Computed values

| formula | symmetry | case | method | lattice strain Δd/d_0 of the (010) planes [%] |
|---|---|---|---|---|
| orthorhombic SeO2 | #26 | -1% isotropic strain within the (010) plane | HSE06+D3 | 0.591 |
| monoclinic Au2CuSn4 | #12 | +3% isotropic strain within the (010) plane | r²SCAN | -3.632 |
| triclinic SrAg2GeS2Se2 | #1 | -3% isotropic strain within the (010) plane | r²SCAN | 5.023 |